Simulation summary

tetragonal CaPbF4 in P4/mmm, No. 123 by HSE06 (remark: doubtful: it includes the strain energy of another functional's geometry) => energy of mixing ΔE_mix (reference states: CaF2 and PbF2, both in space group Fm-3m) 20.64 meV/atom